Calculated properties

Compound & Theory & Sb height above the topmost atoms of the clean surface [Å] & off-center displacement of Sb [Å] & Distance between Sb and the closest Si atom [Å] & Distance between Sb and the closest Mo atom [Å] & Atoms-in-molecules (AIM) charge of antimony [e] & Maximal displacement magnitude among host atoms [Å] \\
\hline
Sb_Mo defect 4.6 Å beneath the Si-terminated hexagonal MoSi2(10-11) surface & rev-vdW-DF2 & -4.35 & 0.24 & 2.63 & 3.01 & 0.17 & 0.44 \\